We ran DFT (PBEsol) on rhombohedral SrNiZnGa in R3m, #160 and found that its density of electronic states g(E) within roughly 0.2 eV on either side of the Fermi level is 0.560 states/eV per atom, its average Fermi velocity is 4.397 10⁵ m/s, its VRH shear modulus G is 25.39 GPa, its aggregate Young's modulus Y (VRH) is 66.70 GPa, its c$_{11}$ is 136.0 GPa and its c$_{12}$ is 56.46 GPa. When rhombohedral CdZn$_{4}$Se$_{3}$Te$_{2}$ in R3m, #160 is calculated with Stillinger-Weber (force field), the VRH shear modulus G is 27.53 GPa, the aggregate Young's modulus Y (VRH) is 72.61 GPa, the c$_{11}$ is 119.0 GPa, the c$_{12}$ is 54.52 GPa, the c$_{13}$ is 41.46 GPa and the c$_{33}$ is 95.46 GPa. We ran PET-OMat-S (machine-learned potential) on monoclinic Ti$_{7}$MnGe$_{4}$ in C2/m, #12 and found that its V/N is 15.7 A^3/atom. When tetragonal V$_{2}$RuNiSn$_{2}$ in I$\bar{4}$2d, #122 is calculated with DFT (PBEsol), the K$_{0}$ is 158 GPa. When cubic Na$_{2}$LiRhH$_{6}$ in Fm$\bar{3}$m, #225 is calculated with DFT (PBEsol), the relative permittivity ε$_{r}$ (electronic contribution, averaged over directions) is 4.297, the long-wavelength refractive index n$_{∞}$ averaged over polarisation directions is 2.073 and the optical birefringence (extraordinary minus ordinary) is 0.000. When orthorhombic MgSn$_{2}$Sb$_{2}$ in Cmc2$_{1}$, #36 is calculated with HSE06 hybrid DFT, the density of electronic states g(E) within roughly 0.2 eV on either side of the Fermi level is 0.161 states/eV per atom. When Al2Se5 in I4/m (+0.5% biaxial strain in the (001) plane) is calculated with DFT (PBEsol), the strain energy per atom is 0.117 meV per atom and the mean in-plane stress (negative in compression) is 0.238 GPa. When tetragonal AgSO$_{4}$ in I$\bar{4}$, #82 is calculated with MACE-MPA-0 (machine-learned potential) (remark: doubtful: it relaxed to a cell whose proportions differ from the given one's by over 8%), the VRH shear modulus G is 11.60 GPa, the aggregate Young's modulus Y (VRH) is 28.05 GPa, the c$_{11}$ is 51.66 GPa, the c$_{12}$ is -4.44 GPa, the c$_{13}$ is 12.42 GPa and the c$_{33}$ is 14.94 GPa. We ran rVV10 on hexagonal BP in P$\bar{6}$m2, #187 (-3% strain along [1$\bar{1}$00], no Poisson relaxation) and found that its frequency of the lowest Γ-point optical mode (negative values denote imaginary frequencies) is 35.96 cm-1. We ran SevenNet-0 (machine-learned potential) on orthorhombic AgInSTe in I2$_{1}$2$_{1}$2$_{1}$, #24 and found that its V/N is 30.1 A^3/atom. We ran r²SCAN+D3(BJ) on triclinic TiTeSe$_{2}$S$_{2}$ in P$\bar{1}$, #2 (under biaxial strain of +3.6% in the (100) plane) and found that its strain energy per atom is 14.03 meV per atom and its mean in-plane stress (negative in compression) is 2.430 GPa. We ran DFT (PBEsol) on monoclinic Hf$_{4}$NbVC$_{6}$ in C2/m, #12 and found that its heat of formation is -0.82 eV atom⁻¹. When cubic YScF$_{6}$ in Fm$\bar{3}$m, #225 is calculated with DFT-LDA, the heat of formation is -4.24 eV atom⁻¹. We ran PET-OMAD-S (machine-learned potential) on trigonal Pb$_{2}$CdS$_{2}$Se in P$\bar{3}$m1, #164 and found that its K$_{0}$ is 59 GPa. When Ga4N2PAs in Pm is calculated with PET-OMAD-S (machine-learned potential), the V/N is 16.0 A^3/atom. We ran PET-OMAD-S (machine-learned potential) on In4AlSb3P2 in Cm and found that its VRH shear modulus G is 23.30 GPa, its aggregate Young's modulus Y (VRH) is 60.60 GPa, its highest Γ-point phonon frequency of the simulation cell is 400.4 cm-1, its E$_{mix}$ (ref. In$_{4}$AlSb$_{5}$ and In$_{4}$AlP$_{5}$, both Imm2) is 29.05 meV per atom, its ν$_{VRH}$ is 0.300 and its H$_{V}$ (empirical estimate) is 3.519 GPa.